## the sublimation 1/2 Ti2(dmae)4(C2H4O2)2(s) → TiC10H24N2O4(g) (C2H4O2 has SMILES [O-]CC[O-]), molecular crystal, space group P-1, 1 formula unit per primitive cell
r²SCAN-D4//rev-vdW-DF2 results
remark: the same calculation in rev-vdW-DF2 missed its lab check on differences between like compounds
static sublimation energy without vibrational contributions: 130.9 kJ/mol
subl. enthalpy (298 K): 127.1 kJ/mol

## clean β-Ga2O3 (010) surface, ordered monolayer of the phosphonic acid C4H11O3P (R-PO(OH)2 → RPO3H* + H*, R = butyl, H* on a surface anion), molecular coverage 2.91 nm⁻², 2 per periodic cell
BEEF-vdW on rev-vdW-DF2 geometries results
remark: not checked against measurements; the uncoated surface has a lower, rebuilt form; protons moved, so the layer isn't quite the equation's product; includes a rearrangement of the surface
energy of reaction per attached molecule starting from the unfunctionalised substrate and the gas (negative if downhill): -3.38 eV

## NiAl (space group Pm-3m), defect complex of Mn_Al with off-centre O_Ni, structure type: CsCl, supercell: 108 sites, pair distance: 2.11 Å, site-to-site distance: 2.48 Å, shared host neighbors: 3, O coordination: 3 Al + 1 Ni
r²SCAN results
Mn site moment, m(Mn): 3.83 μ_B
O site moment, m(O): 0.03 μ_B

## the reaction Al(C2H5)2* + Ti(CH3)Cl3* → Al(C2H5)2Cl* + Ti(CH3)Cl2* on Al-terminated Al3Ti(110)
optB88-vdW//rev-vdW-DF2 results
remark: this method puts whole depositions too far uphill
reaction energy E_rxn, non-interacting separate adsorbates: 0.36 eV

## a-Hf0.5Zr0.5O2 on a-SiO2, Zr atom (bonded to 6 O at 1.93 to 2.37 Å; 4.1 Å from the defect's centre; 2.5 Å into the amorphous Hf0.5Zr0.5O2 from the interface) at an O vacancy (charge 0; 5.6 Å into the amorphous Hf0.5Zr0.5O2 from the interface) in a stack
HSE results
remark: one small model of the interface; includes a wider rearrangement of the stack
q_Zr (IAO, ground state): 1.63 e

## solution-phase reaction HCl + AlCl2(SbH2)(H2O) → AlCl3(H2O) + SbH3 (solvent: water), un-ionized molecules at 1 M in pure water, without explicit solvation
LC-ωPBE-D3(BJ)/SMD//B3LYP-D4 results
remark: checked against only a few measurements
ΔG of reaction (25 °C): -103.9 kJ/mol

## β-Si3N4(0001) with 6.0 F and 6.0 NH per nm², etch step (*N)2(*NH)SiF + HF(g) + H2O(g) → (*N)(*NH)SiF2 + *NH + H2O(g) (HF breaking the Si-N back bond (to *N), with H2O as the proton's relay), 1.50 nm² cell
r²SCAN+rVV10 results
r(Si–F) (newly formed bond, product): 1.59 angstrom
r(N–H) (newly formed bond, product): 1.01 angstrom

## cubic Sc2O3 (space group Ia-3), Ca incorporated on the Sc sublattice (CaSc), at the 8a Wyckoff position, CN = 6 (O), d_avg = 2.12 Å, growth conditions most favourable for incorporation, Δμ(Ca) = -5.43 eV, Δμ(Sc) = -8.01 eV, zero = pure element
r²SCAN with HSE06 band edges + a polaron self-interaction correction results
remark: not checked against measurements
E_f(q = 0, EF = E_VBM): 1.92 eV